{"formula": "grain-boundary B in fcc Cu (Σ7 twist, (111) plane)", "case": "one solute atom per 1.16 nm²", "xc": "RPBE", "remark": "the same calculation in r2SCAN missed its lab check", "energy change on moving the solute from an interstitial site in bulk Cu to the most stable segregation site [eV]": -0.48}
{"formula": "hydrogen segregated at the Cu(111)∥N-terminated wz-AlN(000-1) coincidence interface", "case": "most stable interstitial site that displaces no host atom, one solute atom per 0.72 nm², matched at 13:9 surface cells, rotated by 13.9°, AlN strained by -2.2% and -2.2%", "xc": "DFT-r2SCAN", "remark": "not checked against measurements; an idealized interface, with no sites tried inside the AlN; the cell's two interfaces act on each other across the thin layer", "solute trapping energy relative to an interstitial site in bulk Cu, negative if trapped [eV]": -0.48}
{"formula": "C at the coincidence interface of Cu(111) with two sheets of 2H-MoS2", "case": "most stable interstitial site, one solute atom per 1.04 nm², matched at 19:12 surface cells, rotated by 6.6°, MoS2 strained by -0.2% and -0.2%", "xc": "r2SCAN+rVV10", "remark": "not checked against measurements; an idealized interface, with no sites tried inside the MoS2", "solute trapping energy relative to an interstitial site in bulk Cu, negative if trapped [eV]": -0.23}